DFT results

Compound	System	Method	Reverse activation barrier from the separately adsorbed products [eV]
the reaction O2* → 2 O* on Ru(10-15) precovered with 1.2 dmpd per nm²	1.69 nm² cell, dmpd: 2,4-dimethylpentadienyl	RPBE//rev-vdW-DF2	3.43